First-principles data

Calculations on the reaction Al(acac)* + F* + Hacac(g) → Al(acac)2* + HF(g) at a top Al atom (originally bonded to 2 O and 2 F) on a-Al2O3 with an areal fluorine density of 7.2×10¹⁴ cm⁻² (periodic surface cell, 1.11 nm² in area) with HSE06-D3(BJ)//r²SCAN+rVV10 (remark: not checked against measurements; crowded by its periodic images; one patch of a glass that a learned potential made; the surface is metastable, as it has a lower form) yield a reaction energy of the ligand's uptake of -0.16 eV.

Calculations on the reaction Hf* + 4 F* + Sn(acac)2(g) → Hf vacancy + HfF3(acac)(g) + SnF(acac)(g) at a top Hf atom (originally bonded to 6 F) on amorphous HfF4 model (periodic surface cell, 1.39 nm² in area) with ωB97M-V//r²SCAN+rVV10 (remark: r2SCAN+rVV10 missed its lab check on which materials etch; one site of one small amorphous model) yield an overall reaction energy per atom removed of 2.53 eV.